Simulation summary

| formula | space group | system | method | remark | result |
|---|---|---|---|---|---|
| TaSn3Se8 | P2/m | +1% biaxial strain in the (010) plane | r2SCAN+D3(BJ) | - | volume per atom 26 Å³ per atom |
| GeSi₃C | Cm, no. 8 | under biaxial strain of +3% in the (001) plane, other dimensions fixed | PBEsol | - | average nearest-neighbor distance 2.102 Å; shortest Si–neighbor distance in the first coordination shell 1.925 Å; longest Si bond length in the first coordination shell 2.418 Å |
| ZrO₂ | Pbcn, no. 60 | - | r2SCAN | - | hole effective mass mh* harmonically averaged over directions 2.096 m0; maximum zone-centre phonon frequency ω_max of the modelled cell 767.3 cm^-1 |
| LiH₂AlCO₅ | Imma, no. 74 | - | MACE-MPA-0 (machine-learned potential) | without LO-TO splitting | maximum zone-center phonon frequency (no LO-TO splitting) 3132 cm^-1 |